At the GGA-PBEsol level, SrAg$_2$Ge$_2$ (I4/mmm) shows a resistivity from phonons at 300 K (in the basal plane) of 15.38 μΩ cm, a resistivity from phonons at 300 K (along c) of 8.163 μΩ cm, an electron-phonon coupling constant λ of 0.319 and an electrons' mean free path at 300 K of 12.71 nm.
According to rev-vdW-DF2, TiTa$_5$ (P2/m) has a density of states within about 0.4 eV of the Fermi level of 1.417 states/eV per atom.